According to PBEsol, the point defect Cu_i (q = 0) in Ga6As5Sb in Pm, #6 (48-atom simulation cell, with respect to the elemental phases) (remark: doubtful) has a formation energy of 1.50 eV.

At the SevenNet-l3i5+D3(BJ) (machine-learned potential) level, a neutral Hf vacancy (site 1 of 2) in Hf2ZrTiS8 in P3m1 (36-atom cell, from the pure elements) shows a formation energy of 7.41 eV.

At the r2SCAN+D3(BJ) level, the point defect V_N (q = 0) in In3NAsSb in Cm, #8 (36-atom simulation cell, with respect to the elemental phases) shows a formation energy of 0.32 eV.

According to PET-MAD-S 1.6 (machine-learned potential), the point defect Si_Ge (q = 0) (next to 2 C) in Ge3Si5C6 in Cm, #8 (42-atom simulation cell, with respect to the elemental phases) has a formation energy of -0.63 eV.

According to MACE-MPA-0 (machine-learned potential), a neutral Sc vacancy (site 2 of 2) in Sc3In2GaN6 in P-3m1 (36-atom cell, from the pure elements) has a formation energy of 6.49 eV.

At the PET-MAD-S 1.6+D3(BJ) (machine-learned potential) level, a neutral Sn-on-Hf antisite (next to 5 Se and 1 Te) in Hf2SnSe5Te in Cm (27-atom cell, from the pure elements) shows a formation energy of 3.41 eV.

At the r2SCAN level, the point defect Ga_In (q = 0) in Al3Ga4InN8 in Pm, #6 (64-atom simulation cell, with respect to the elemental phases) shows a formation energy of -1.70 eV.

According to HSE06, the point defect O_i (q = 0) in SnLaMg in I4/mmm, #139 (30-atom simulation cell, with respect to the elemental phases) (remark: doubtful: it includes the strain energy of another functional's geometry) has a formation energy of -4.61 eV.